RuAl (CsCl prototype), Σ3 (111)[11̄0] symmetric tilt grain boundary, Mo on Ru site (Ru substitutional site, 2.6 Å off the boundary plane, 1 solute/0.62 nm²) was studied in r²SCAN (remark: not checked against measurements), where its solute binding energy relative to a substitutional site in bulk RuAl, negative if bound equals -0.63 eV.